Crystal	Method	Remark	Shortest adatom–Mo bond length at the global-minimum site [Å]	z_ad − z_top(clean) at the lowest-energy site [Å]	q_Bader at the most stable adsorption site [e]	abs(μ_spin) on the adatom (Hirshfeld, lowest site) [Bohr magnetons]
P monomer on Mo(211)	r2SCAN+rVV10	the slab's magnetism may be an artefact	2.45	1.00	-0.95	0.00